First-principles data

RbKTiCl6 in F-43m was studied in rSCAN (remark: doubtful: it includes the strain energy of another functional's geometry), where its ΔH_mix relative to K2TiCl6 (Fm-3m) and Rb2TiCl6 (Fm-3m) equals 1.052 meV per atom.